{"formula": "Ag2Al3Cu2", "sg": "R3m", "case": "palladium-on-copper substitution (PdCu) (next to 6 Al and 6 Cu), 1 out of 8", "xc": "HISS", "density of states within about 0.4 eV of the Fermi energy [states/eV per atom]": 0.223}
{"formula": "germanium(II) iodide (GeI2)", "sg": "P-3m1", "case": "atomically thin sheet, 2-layer-thick film", "xc": "TASK", "electron affinity χ [eV]": 3.04}
{"formula": "beta-magnesium molybdate", "case": "vanadium-on-molybdenum substitution (site 2 of 2), 1 out of 4", "xc": "DD-RSH-CAM", "calculated energy of the lowest unoccupied state relative to the highest occupied state [eV]": 4.914, "total magnetization of the cell [μ_B]": 1, "maximum atom-resolved spin moment [μ_B]": 0.636}
{"formula": "GaSnTe", "sg": "R-3m", "case": "atomically thin sheet, 1 monolayer", "xc": "r²SCAN+D3(BJ)", "WF [eV]": 4.37}
{"formula": "L21 CeCu2In", "xc": "BEEF-vdW", "density of states within about 0.4 eV of the Fermi energy [states/eV per atom]": 1.791, "spin polarization ratio near the Fermi energy [%]": 54.78, "maximum atom-resolved spin moment [μ_B]": 0.613, "measured": "ordered moment 0.1 μB (for Ce)"}
{"formula": "O3SnTa", "sg": "C2", "xc": "r2SCAN", "separation of the closest pair of atoms [angstrom]": 1.924}
{"formula": "N2TeU2", "sg": "P-3m1", "case": "neutral nitrogen vacancy (VN), 30-atom host supercell, chemical potentials taken from the elemental phases", "xc": "BEEF-vdW", "remark": "doubtful: it includes the strain energy of another functional's geometry", "ΔEf [eV]": 3.41}
{"formula": "AlGa2N2P", "sg": "P63mc", "case": "antimony-on-phosphorus substitution (SbP), 1 out of 6", "xc": "r2SCAN", "ΔE_sub [eV]": 2.81}
{"formula": "Co4NiVS8", "sg": "R3m", "case": "neutral V-on-Co antisite (4-fold site), 28-atom cell", "xc": "PBEsol", "density of states within about 0.4 eV of the Fermi energy [states/eV per atom]": 0.458, "spin polarization ratio near the Fermi energy [%]": 10.15, "total magnetization of the cell [μ_B]": 3.139, "maximum atom-resolved spin moment [μ_B]": 1.448}
{"formula": "FeGeRh2", "case": "(100)-oriented film, ~8 Å thick, indexed on the ordered crystal's axes, outermost Fe replaced by Co", "xc": "HSE06", "remark": "doubtful", "WF [eV]": 4.55}
{"formula": "AlCu2Pt", "sg": "P4/mmm", "case": "neutral aluminum vacancy (VAl), 32-atom host supercell, chemical potentials taken from the elemental phases", "xc": "PBEsol", "ΔEf [eV]": 1.90}
{"formula": "AgAuBInSe4", "sg": "I-4", "xc": "SCAN+rVV10", "E_f [eV per atom]": -0.20}
{"formula": "hexagonal delafossite CuO2Y", "case": "lead-on-copper substitution (PbCu), 1 out of 8", "xc": "r2SCAN", "total magnetization of the cell [μ_B]": 0.999, "maximum atom-resolved spin moment [μ_B]": 0.245}
{"formula": "Mn2O8WZr", "sg": "Cmmm", "case": "(0 1 0) facet, 3.5-Å-thick slab", "xc": "PBEsol+SOC", "remark": "not the ground state", "ionization potential (IP) [eV]": 7.04}
{"formula": "ruthenium(VI) oxide (RuO3)", "sg": "P6322", "case": "chlorine-on-oxygen substitution (ClO), 1 out of 18", "xc": "OFR2", "density of states within about 0.4 eV of the Fermi energy [states/eV per atom]": 0.508}
{"formula": "AsMgPt", "sg": "F-43m", "xc": "r2SCAN", "density of states within about 0.2 eV of the Fermi energy [states/eV per atom]": 0.412, "Fermi-surface average of vF [10⁵ m/s]": 7.394}
{"formula": "CoFe2Mn", "sg": "P-6m2", "case": "(11-20) facet, 4.9-Å-thick slab", "xc": "r2SCAN", "remark": "doubtful", "WF [eV]": 3.94}
{"formula": "InN3Sc2", "sg": "C2/c", "xc": "r2SCAN", "lattice parameter a [angstrom]": 5.568, "cell parameter along the b axis [angstrom]": 9.658, "unit-cell parameter c [angstrom]": 5.592}
{"formula": "Ni2SbSn", "sg": "P-6m2", "case": "(11-20) facet, 5.9-Å-thick slab", "xc": "OFR2", "density of states within about 0.2 eV of the Fermi energy [states/eV per atom]": 0.531}
{"formula": "P2Se4Zr5", "sg": "C2/m", "case": "neutral selenium vacancy (VSe) (3-fold site), 33-atom supercell", "xc": "HSE12s", "density of states within about 0.4 eV of the Fermi energy [states/eV per atom]": 0.339}
{"formula": "La2MgMoO6", "sg": "R-3", "case": "scandium-on-lanthanum substitution (ScLa), 1 out of 6", "xc": "PBEsol", "density of states within about 0.4 eV of the Fermi energy [states/eV per atom]": 0.342, "spin polarization ratio near the Fermi energy [%]": 90.03, "total magnetization of the cell [μ_B]": 6, "maximum atom-resolved spin moment [μ_B]": 1.124}
{"formula": "GaMgZn", "sg": "P-6m2", "case": "(11-20) facet, 13.0-Å-thick slab", "xc": "MS-PBEl", "WF [eV]": 4.15}
{"formula": "2H-niobium(IV) selenide", "case": "scandium-on-niobium substitution (ScNb), doped with 12.5% scandium", "xc": "v2-sregTM", "remark": "doubtful: the cells may differ in a second way, such as a distortion that only some of them made, so their differences needn't come from the stated change", "density of states within about 0.4 eV of the Fermi energy [states/eV per atom]": 0.575}
{"formula": "MgCN2", "sg": "I-42d", "case": "(110) surface, 12.6 Å film", "xc": "HSE06", "remark": "doubtful: the cells may differ in a second way, such as a distortion that only some of them made, so their differences needn't come from the stated change", "mean nearest-neighbour distance [angstrom]": 1.412, "vertical distance between the film's topmost and bottommost nuclei [angstrom]": 10.45}